We ran r2SCAN+SOC on the (101) surface of PtTe (P42/mmc) (3.4 Å film) (remark: doubtful) and found that its density of states within about 0.2 eV of the Fermi energy is 0.696 states/eV per atom. When Sr$_{2}$UCoO$_{6}$ (Fm-3m, #225) is calculated with PBEsol, the formation energy per atom is -2.6 eV/atom. When Rb$_{2}$ScSbTe$_{4}$ (P2/m, #10) is calculated with mBEEF, the formation energy per atom is -1.0 eV/atom. When RbPdF$_{6}$ (R-3m, #166) is calculated with PBEsol, the density of states within about 0.2 eV of the Fermi energy is 1.376 states/eV per atom, the G$_{Hill}$ is 6.28 GPa, the modulus of elasticity (Hill average) is 16.68 GPa, the C$_{11}$ is 29.57 GPa, the C$_{12}$ is 13.47 GPa and the C$_{13}$ is 7.09 GPa. When SiGeC$_{3}$ (Cm, #8) is calculated with PBEsol, the volume is 10 Å^3/atom. We ran r²SCAN on a (110)-oriented surface of Y$_{2}$HfP$_{3}$ (I4/mmm, #139) (13.6 Å film) and found that its density of states within about 0.2 eV of the Fermi energy is 0.260 states/eV per atom. When BaSrMgPd (R3m, #160) is calculated with r²SCAN, the volume is 39 Å^3/atom. We ran PBEsol on a (010)-oriented surface of Mg$_{2}$Pt$_{3}$Al (Cmmm, #65) (18.5 Å film) and found that its E$_{surf}$ is 1.8 J/m2. When Hf$_{3}$In$_{4}$ (P4/mbm, #127) is calculated with r²SCAN, the unit-cell parameter a is 10.22 Å and the lattice parameter c is 3.112 Å. We ran HSE12s on a (001)-oriented surface of LaCrF$_{6}$ (Fm-3m, #225) (12.6 Å film) and found that its electron affinity is 3.0 eV. We ran r²SCAN on CsAgBiCl$_{6}$ (C2, #5) and found that its formation energy per atom is -1.2 eV/atom. When the (001) surface of Hf2ZnC (Cmcm) (4.5 Å film) is calculated with r²SCAN, the ⟨d$_{NN}$⟩ is 2.356 Å, the film thickness (nucleus to nucleus) is 2.392 Å and the shortest interatomic distance d$_{min}$ is 2.239 Å.